Calculations on the Mo-doped Σ7 (321)[-111] symmetric tilt grain boundary of fcc Ir (dopant on Ir site, 3.62 dopant atoms/nm²) with r2SCAN meta-GGA (remark: the solute's site lies off the boundary plane) yield a shortest Mo-Ir distance of 2.61 Å, a Bader charge of the Mo solute of 1.20 e and an expansion normal to the boundary, relative to the clean one of 0.01 Å.